HSE06 hybrid DFT predicts that Pr$_3$(BO$_3$)$_2$Cl$_3$ (P6$_3$/m, No. 176) (remark: 4f levels left out) has a calculated band gap of 6.3 eV.
HSE06 hybrid DFT predicts that Li$_4$ScOsO$_6$ (C2, No. 5) has a calculated band gap of 2.8 eV.
HSE06 hybrid DFT predicts that FeBr$_2$Cl (Imm2, No. 44) has a calculated band gap of 2.5 eV.
HSE06 hybrid DFT gives CaHfAs2 (R-3m) a calculated band gap of 0.0 eV.
HSE06 hybrid DFT gives Cs$_3$SrMg$_2$H$_9$ (P$\bar{3}$m1, No. 164) a calculated band gap of 3.9 eV.
HSE06 hybrid DFT predicts that Li$_2$EuSi (Pmmn, No. 59) has a calculated band gap of 0.0 eV.
HSE06 hybrid DFT predicts that Rb$_3$LiMn$_2$Br$_8$ (P$\bar{3}$m1, No. 164) has a calculated band gap of 4.7 eV.
HSE06 hybrid DFT gives KErMo$_2$O$_8$ (Pbcn, No. 60) (remark: 4f levels left out) a calculated band gap of 5.0 eV.
r2SCAN meta-GGA predicts that ScHfPd$_4$Ga$_2$ (P$\bar{6}$m2, No. 187) has a calculated band gap of 0.0 eV.
HSE06 hybrid DFT gives PdAs$_4$ (P2$_1$/c, No. 14) a calculated band gap of 0.0 eV.
HSE06 hybrid DFT gives Ca$_6$HfS$_8$ (Fm$\bar{3}$m, No. 225) a calculated band gap of 3.3 eV.
HSE06 hybrid DFT gives CuHfF$_6$ (C2/m, No. 12) a calculated band gap of 4.8 eV.